r2SCAN on HSE06 geometries gives the Sn_Ga–F_i center in InGaZnO4 in P2/m, No. 10 (Ga and Zn ordered in rows, charge +1, spin 1/2, about Cs symmetry, nucleus: Sn with 5 O at 2.01 to 2.11 Å and 1 F at 2.07 Å, part of the defect, 4.28 Å from the atom with the most spin) (remark: the isotropic part lacks core polarization) a ¹¹⁹Sn isotropic hyperfine parameter of 25.2 MHz and an A_dip(¹¹⁹Sn) (A∥ = A_iso + 2A_dip) of -0.97 MHz. r2SCAN-D4/SMD//B3LYP-D4 gives the aqueous cleavage of the Si-F bond of Si(SiH3)3-F (a cluster model of silicon after a halogen's etch) by OH⁻ (1 further explicit water, etchant at 1 mol/L, associative path) (remark: this method missed its lab check; with so few waters the separated reactants lie too high, so the etchant seems too reactive) a relative Gibbs energy of the pre-reactive complex (25 °C, separated reactants as zero) of 24.7 kJ mol⁻¹, a free energy ΔG of the reaction intermediate referenced to infinitely separated reactants (adduct, 25 °C) of -37.1 kJ mol⁻¹, a Gibbs energy at 25 °C of the second transition state, where the silicon–fluorine bond breaks, referenced to infinitely separated reactants of -35.3 kJ mol⁻¹ and a relative Gibbs energy of the post-reaction complex (25 °C, separated reactants as zero) of -56.5 kJ mol⁻¹. CCSD(T)//ωB97X-D3(BJ) gives the dissociation of an isolated HOBr molecule into BrO and H⁻ upon capture of a free electron (remark: not checked against measurements) an E_th (thermochemical, 0 K) of 3.41 eV. rev-vdW-DF2//r2SCAN+rVV10 gives the reaction RuCp2 → Ru(C5H5)* + C5H5* (RuCp2 = bis(cyclopentadienyl)ruthenium) on bare Mo(110) surface (in-plane cell area 1.12 nm²) (remark: not checked against measurements) a reaction energy before product desorption, relative to the separated reactants of -4.10 eV. PBE0-D3(BJ)/SMD//B3LYP-D4 predicts that the aqueous cleavage of the Si-H bond of Si(OH)2F-H by F⁻ (3 further explicit waters, etchant at 1 mol/L, associative path) (remark: this method missed its lab check) has a free energy of activation ΔG_act (25 °C, max. rise from reactants or any prior minimum) of 68.0 kJ mol⁻¹ and a base-10 logarithm of the per-bond Eyring rate in s⁻¹ at 25 °C and an etchant concentration of 1 mol L⁻¹ of 0.9. unimolecular rate theory on ωB97M-V//PBE0-D3(BJ) predicts that gaseous Al(dmap)Cl2 (10 Pa in 100 Pa of N2, dmap: 1-dimethylamino-2-propoxide) (remark: this method missed its lab check on main-group rates) has a log10 of the total unimolecular decomposition rate constant in s⁻¹ at 100 °C, one-step channels of -22.5, a log10 of the total unimolecular decomposition rate constant in s⁻¹ at 200 °C, one-step channels of -14.2, a log10 of the total unimolecular decomposition rate constant in s⁻¹ at 300 °C, one-step channels of -8.9, a log10 of the total unimolecular decomposition rate constant in s⁻¹ at 400 °C, one-step channels of -5.4 and a temperature for a total one-step unimolecular decomposition rate of 0.01 s⁻¹ of 520 °C. RPBE on r2SCAN geometries gives Ti diffusing by the vacancy mechanism in CuAl2 in I4/mcm, No. 140 (replacing aluminum, with an aluminum-site vacancy as its partner) (remark: not checked against measurements; activation energies built on it missed their lab check) a barrier to migration parallel to the (110) plane of 1.33 eV, an upper-bound activation energy for migration in three dimensions of 2.36 eV and a highest transition-state energy among the impurity hops, referenced to the ground-state impurity–vacancy complex of 1.29 eV. HSE06 ΔSCF on r2SCAN+rVV10 geometries gives a surface Zr atom (bonded to 6 O, and to O of the adsorbate; 1.5 Å below the adsorbate-free surface's top heavy atom) beside the adsorbed product of the step (O)2Zr(C5H5)(NMe2)* + H2O → (O)2Zr(C5H5)(OH)* + HNMe2 (earlier: ZrCp(NMe2)3 binds at O-H and loses NMe2 as HNMe2, then the grafted group loses NMe2 as HNMe2 to another O-H) on hydroxylated m-ZrO2(-111) slab with 4.5 bridge-bonded OH per nm² of surface (surface coverage 0.75 nm⁻²) (remark: its lab check passed, but had no case like this; the product may have lower forms; less sure for a transition metal in a compound) a Zr 3d5/2 binding energy shift relative to the substrate peak of 0.05 eV. r2SCAN+rVV10 gives single Ca atom on freestanding 1H-MoS2 monolayer with two adjacent S vacancies in the top S layer (adsorbed from above) a Bader charge of Ca of 1.48 e, a Hirshfeld magnetic moment of Ca of 0.01 μ_B, a total spin moment M_tot of 0 μ_B, a distance of closest approach between Ca and S atoms of 2.87 Å and a distance of closest approach between Ca and Mo atoms of 3.07 Å. RPBE at r2SCAN's lattice predicts that the Al_Ga–H_i center in wurtzite GaN in P63mc, No. 186 (charge -1, Cs symmetry, local vibrational mode: the highest of 6) has a harmonic wavenumber of 1515 cm^-1. r²SCAN gives an O atom (neighbours In at 2.05 Å (which has 4 O), In at 2.07 Å (6 O), In at 2.10 Å (5 O); 2.6 Å from the defect) at an O vacancy (charge 0; the missing O was bonded to 1 In, 1 Ga and 1 Zn; nearest metals Ga at 1.5 Å, Zn at 1.6 Å, In at 2.1 Å, In at 3.2 Å and In at 3.4 Å) in amorphous multicomponent oxide with In, Ga and Zn cations in a mole ratio of 4:2:3 (remark: such values missed their lab check; a learned potential made the glass) a ¹⁷O NMR quadrupolar coupling parameter C_Q of 4.69 MHz and an EFG tensor asymmetry of 0.12. DFT-LDA predicts that layered hexagonal (held flat) GaN with Sc on 50% of the cation sites (clamped to the wurtzite phase's (0001) plane at -2% biaxial strain, one quasi-random Ga24Sc24N48 cell) (remark: not checked against measurements) has a unit-cell parameter a of 3.291 Å and a cell length c of 4.722 Å.